Computed values

With BEEF-vdW, we obtain for titanium niobium antimonide (TiNb2Sb) [P42/mmc] a formation enthalpy of -0.28 eV per atom.

With SCAN, we obtain for CaRuZn2 [P4/mmm] a formation enthalpy of -0.09 eV per atom.